Computed values

uncoated AlN(10-10) substrate, ordered monolayer of the alcohol C18H38O (R-OH → RO* + H*, R = octadecyl, H* on a surface anion), areal density 2.59 nm⁻², 2-molecule supercell
functional: BEEF-vdW on rev-vdW-DF2 geometries
remark: this kind of calculation missed its lab check; such changes were mostly too negative
change in work function after coating, taken as the vacuum-level step with band bending neglected: -0.16 eV

isolated aluminum adatom on the (100) surface of copper subjected to 1.5% tensile biaxial strain
functional: r²SCAN+rVV10
nearest-neighbour distance to Cu at the saddle point for the most facile hop: 2.34 Å
saddle-point height over the outermost atom of the clean surface, lowest-energy hopping path: 1.89 Å
Bader charge at the transition state of the lowest-barrier hop: 0.79 e
Hirshfeld spin moment (absolute value) of the diffusing adatom at the top of the lowest hopping barrier: 0.00 μ_B

reaction of Sn(OH)(CH3)2(OSn(OH)2(CH3)) with HF in water to yield SnF(OH)(CH3)2 and Sn(OH)3(CH3), undissociated solutes at 1 mol L⁻¹ in pure water, no explicit solvent molecules
functional: LC-ωPBE-D3(BJ)/SMD//B3LYP-D4
remark: checked against only a few measurements; the continuum hydrates HF too weakly
Gibbs free energy of reaction at 25 °C: -50.4 kJ mol⁻¹

W2C (P-31m, No. 162), palladium substituting for tungsten
functional: PBEsol on r²SCAN geometries
remark: not checked against measurements
defect formation energy of dissolved Pd, chemical potentials fixed by bulk Pd and bulk W: 1.19 eV

splitting of RhCl(CO)2* into RhCl(CO)* and CO* on the (111) face of rhodium with preadsorbed zinc at 15.9 × 10¹⁴ cm⁻², 1.01 nm² surface supercell
functional: harmonic transition-state theory on rev-vdW-DF2
remark: this method missed its lab check on clean surfaces' barriers; it may split as it lands; may be too fast, as any rise to the separated fragments isn't counted
log10 of the forward rate constant in s⁻¹ at 200 °C: 2.6
log10 of the forward rate constant in s⁻¹ at 300 °C: 4.3
log10 of the forward rate constant in s⁻¹ at 400 °C: 5.6

ZnO (P63mc) with Ti on 1.39% of the Zn sites (5.9×10²⁰ cm⁻³), periodic array of neutral dopants, at the undoped r2SCAN lattice, no spin-orbit coupling
functional: r2SCAN
remark: the same calculation in HSE06 missed its lab check
optical effective mass for E ∥ c (pure host, rigid bands, equal electron count): 0.457 m0
optical effective mass for E ⊥ c (pure host, rigid bands, equal electron count): 0.477 m0

a-In–Ga–Zn–O with cation ratio In:Ga:Zn = 1:4:1, free of defects
functional: r²SCAN with semicore states
remark: such values missed their lab check; a learned potential made the glass
mean size of the quadrupole coupling C_Q of ⁶⁷Zn, highest of 8 quenched samples: 27.4 MHz
1σ quench-to-quench scatter of the mean absolute C_Q of ⁶⁷Zn (8 quenched samples): 2.2 MHz
mean size of the quadrupole coupling C_Q of ⁷¹Ga, mean over 8 quenched samples: 17.6 MHz
mean size of the quadrupole coupling C_Q of ⁷¹Ga, lowest of 8 quenched samples: 17.2 MHz
average magnitude of the ⁷¹Ga quadrupole coupling constant C_Q, maximum of 8 quenched samples: 18.7 MHz
1σ scatter of the mean absolute C_Q = e²qQ/h of ⁷¹Ga over 8 quenched samples: 0.5 MHz

the reaction (CH3)2NNH2* → N(CH3)2* + NH2* on Ru(0001) precovered with 1.9 (Cp) per nm², 1.59 nm² cell
functional: rev-vdW-DF2
remark: this method missed its lab check on clean surfaces' barriers
intrinsic activation energy of the surface step, from the adsorbed reactant: 0.37 eV

OH⁻ cleavage TS of the Ti-O bond of the TiO2 cluster model Ti(OH)3-OTi(OH)3 in aqueous solution, 2 further explicit waters, etchant at 1 mol/L, hydrolysis; at this point: Ti-O breaks
functional: ωB97M-V/SMD//B3LYP-D4
Ti(central)–O(leaving) Wiberg index: 0.06
IAO net charge q(Ti) of the central atom: 1.50 e
IAO atomic charge on the departing O atom: -0.85 e

Ga vacancy with added 3 H near the interface of SiO2 on the polar faces of GaN, distance from interface 1 3.3 Å, within GaN, (0001) Ga-face in contact with SiO2
functional: HSE06
remark: one site in one model; the defect moves or rebonds away from this site; not checked against measurements
binding energy (positive if bound) relative to 3 separate atoms of interstitial H 4.8 Å into the GaN (Fermi level at the VBM of GaN): 3.10 eV

Sr/Ta co-substituted ZrO2 (monoclinic, P21/c) with cation fractions of 6.25% and 12.5%, respectively, zero stress, one Zr26Ta4Sr2O64 special quasirandom structure (SQS)
functional: r²SCAN+rVV10
effective CN of O: 3.3
mean bond length around O: 2.130 Å

the reaction Ni(tmeda)Cl2* + AlH3* → Ni(tmeda)Cl* + AlH3Cl* on Al-terminated Ni2Al3(10-11), tmeda: tetramethylethylenediamine
functional: rev-vdW-DF2
remark: an earlier saddle may be higher
Ni-Cl separation at the saddle point for the dissociating bond: 3.25 Å
r(Cl···Al) of the newly forming bond in the transition structure: 3.49 Å
absolute value of the transition-state imaginary frequency, frozen slab: 40 cm-1
net charge on the adsorbate at the saddle point (Bader partitioning): -3.41 e
zero-point vibrational energy correction to the forward reaction barrier: -0.01 eV

initially clean Si(100)-p(2×2) with buckled dimers after adsorption of 13.5 I atoms per nm², reaction HI(g) → I(surface) + 1/2 H2(g), surface unit cell of 1.18 nm²
functional: HSE06//r²SCAN+rVV10
remark: r2SCAN+rVV10 missed its lab check on metals; a rebuilt layer, which a real surface needn't reach
ΔEr averaged over coverage from 0 to this value: -0.70 eV

the reactant complex of the gas-phase ligand exchange Cu(iPr-amd) + BCl3 → CuCl + BCl2N(C(CH3)(NCH(CH3)2))(CH(CH3)2), singlet; iPr-amd: N,N'-diisopropylacetamidinate
functional: ωB97X-D3(BJ)
r_Cu–N (bond cleaved in the reaction): 1.94 Å
Mayer bond order of the reaction's scissile Cu–N bond: 1.16
r_B–Cl (bond cleaved in the reaction): 1.84 Å
Mayer bond order of the reaction's scissile B–Cl bond: 0.97
Cu–Cl separation for the bond created by the reaction: 2.20 Å
Mayer bond order of the new Cu–Cl bond made by the reaction: 0.50

a-In–Ga–Zn–O with cation ratio In:Ga:Zn = 3:1:1, O atom (bonded to 2 In and 1 Ga; to 1 In, 1 Ga and 1 Zn without the defect; 2.50 Å from the defect) at an O vacancy holding two H (charge 0; as two H on metals; the missing O was bonded to 4 In; nearest metals In at 2.1 Å, In at 2.2 Å, In at 2.4 Å, In at 2.6 Å and In at 3.8 Å)
functional: HSE06 on r²SCAN geometries
remark: such values missed their lab check; a learned potential made the glass; the structure isn't a minimum in HSE06
¹⁷O QCC (C_Q): 6.31 MHz

Br-covered Al(100) at a coverage of 0.8 Br atoms/nm², starting from the clean surface, surface unit cell of 1.27 nm²
functional: r²SCAN+rVV10
mean Bader charge per added bromine atom bonded to 2 Al: -0.84 e
average Br-Al distance for added Br with 2 bonded Al neighbors: 2.560 Å

AlCl3 adsorbed on Al-terminated RuAl(100) precovered with 13.0 F per nm², 1.07 nm² cell
functional: rev-vdW-DF2
remark: the surface itself rearranges; the layer rearranges into a higher form than its reference, and a lower one may exist
q_ads (Bader): 0.05 e
ΔΦ_ads: -0.45 eV
highest harmonic wavenumber of the adsorbate: 595 cm-1

monoclinic Ga2O3, defect pair of calcium substituting for gallium and a vacancy on the gallium sublattice, first Ga site 4-coordinate by O, mean 1.84 Å, second Ga site 6-coordinate by O, mean 2.00 Å, spin-only moments 1 μB (charge -1) and 0 μB (charge -2)
functional: HSE06 + one-dimensional multiphonon theory
remark: one charge is never the lowest (negative U); the carrier changes its orbital on the way; the host also self-traps holes; from an extrapolated curve; near or past the s-wave limit, so it only shows fast capture; such values missed their lab check badly, and real capture can be far faster
hole capture cross section by direct multiphonon emission at 300 K for the defect in charge state -2: 4.7e-13 cm²
hole capture cross section by direct multiphonon emission at 150 K for the defect in charge state -2: 4.2e-13 cm²
hole capture cross section by direct multiphonon emission at 450 K for the defect in charge state -2: 5.5e-13 cm²
direct multiphonon hole capture coefficient at 300 K for the defect in charge state -2: 2.9e-06 cm³/s
thermal activation energy of σp near 300 K, hole capture by the defect in charge state -2: 0.01 eV

rutile GeO2, defect pair of arsenic substituting for germanium and a vacancy on the germanium sublattice, charge -2, spin 1/2, about C1 symmetry, nucleus: O with 2 Ge at 1.77 Å, 2.79 Å from the atom with the most spin
functional: PBEsol on HSE06 geometries
remark: the sign means little, as η is near 1
¹⁷O quadrupolar coupling constant CQ: -6.19 MHz

Ag(111)-supported Sb4 cluster, most stable configuration found, no reaction with the surface
functional: r²SCAN+rVV10
remark: this method missed its lab check
energy gain per atom on clustering of isolated adatoms (positive if clustering is favorable): 0.44 eV
reaction energy for cluster(N) → cluster(N−1) + isolated adatom, all adsorbed: 0.50 eV
per-atom atomization energy of the supported cluster, to free atoms and the bare surface: 3.13 eV
energy required to break up into separate 2- and 2-atom clusters on the surface: 0.82 eV

rhombohedral LaAlO3 (R-3c), Mo on Al's site
functional: r2SCAN
remark: the spin is unsure
on-site magnetic moment of Mo in the +1 charge state, integrated over the PAW sphere: 1.55 μ_B
on-site magnetic moment of Mo in the 0 charge state, integrated over the PAW sphere: 2.29 μ_B
on-site magnetic moment of Mo in the -1 charge state, integrated over the PAW sphere: 1.60 μ_B

formation of CH3CH2O* and H* from CH3CH2OH* on the Ir(111) slab with EtCp preadsorbed at a surface density of 1.9 nm⁻², 1.61 nm² surface supercell
functional: optB88-vdW//rev-vdW-DF2
remark: not checked against measurements
reaction energy with each species adsorbed separately: 0.22 eV

product complex of the gas-phase ligand exchange MoO2(acac)2 + Al(CH3)3 → MoO2(acac)(CH3) + Al(acac)(CH3)2, singlet; acac: acetylacetonate
functional: PW6B95-D3(BJ)//ωB97X-D3(BJ)
remark: not checked against measurements
enthalpy minus the summed enthalpies of the isolated reactants, all at 298 K: -170.8 kJ mol⁻¹

gas-phase dissociation Sc(OH)(OEt)2 → Sc(OEt)2 + OH
functional: PBE0-D3(BJ)//ωB97X-D3(BJ)
remark: not checked against measurements
bond cleavage energy at 0 K: 5.21 eV